| compound | space group | method | remark | ΔEf [eV atom⁻¹] |
|---|---|---|---|---|
| Si3NbC2N2 | No. 160 | RPA@r2SCAN | - | -0.1 |
| GdInS2 | R-3m | r2SCAN | - | -1.6 |
| CuCdAlS3 | No. 8 | revTPSS | doubtful: it includes the strain energy of another functional's geometry | -0.7 |
| Ba4Pt | Pm-3m | MACE-MPA-0 (machine-learned potential) | - | -0.4 |
| BaMgAg2V2O8 | P-3 | PBEsol | - | -2.2 |
| Hf2PdSb3 | No. 115 | r2SCAN | - | -0.5 |
| MnFe3P4 | No. 25 | PBEsol | - | -0.3 |
| AuCu2GeTe4 | No. 1 | PBEsol | - | 0.0 |